Calculated properties

[the study of doping limits (r2SCAN+rVV10, against HSE06's band edges)] Al2CS [R-3m]: p-type doping limit relative to the valence band maximum = 0.62 eV, n-type Fermi-level pinning position below the conduction band edge = 0.26 eV, max(n-type doping limit below CBM, p-type doping limit above VBM) = 0.62 eV
[r2SCAN meta-GGA] (11-23) Ir3Ru3Ce2B4 surface [P6/mmm]: specific surface energy = 2.34 J m⁻²
[rev-vdW-DF2] Bi2Al2Te5 [P-3m1]: density = 6.87 g/cm3, formation energy with respect to competing phases = 118 meV per atom, N(EF) = 0.44 per eV per atom
[r2SCAN meta-GGA] Ba6RhAu3 [P21/c], (11-1) surface: work function φ = 2.27 eV
[r2SCAN meta-GGA] Pd3Ag [I4/mmm]: bulk modulus B0 = 160 GPa
[r2SCAN meta-GGA] Zn2Na2Si2O7 [Ama2]: density = 3.59 g/cm3, formation energy with respect to competing phases = -5 meV per atom, cohesive energy (E_coh) = 5.05 eV per atom
[r2SCAN+U+rVV10] AlMoO3 [P21/m]: ΔHf = -2.57 eV per atom
[HSE06 hybrid DFT] BiCuTe2 [Pnma]: calculated direct band gap = 1.10 eV, bandgap calculated with spin–orbit coupling (SOC) = 0.41 eV
[r2SCAN meta-GGA] (110) CrBi11F36 surface [C2]: specific surface energy = 0.43 J m⁻²
[HSE06 with spin-orbit coupling where it matters, averaged at 300 K, over all directions] Al3InAs4 [P-43m]: average effective mass of holes with the HSE06 hybrid functional = 0.60 m₀
[r2SCAN meta-GGA] AlGaHgO4 [Imma]: volume = 11.2 Å3/atom
[r2SCAN meta-GGA] LaGa2Al2 [I4/mmm]: mean E_vac for a set of vacancies = 0.91 eV